First-principles data

r²SCAN (our DFT code, on a learned potential's structure) run on a (11-21) grain boundary in Ru finished: GB resistance-area product (RA) = 0.411 fΩ m²
LDA (CP2K, unrelaxed, basis: double-ζ polarised, grid ry: 600, mesh ang: 27, reach ang: 12, transmission mesh ang: 130) run on Σ = 9 (221) coincidence site lattice boundary in pure copper finished: GB resistance-area product (RA) = 0.252 fΩ m²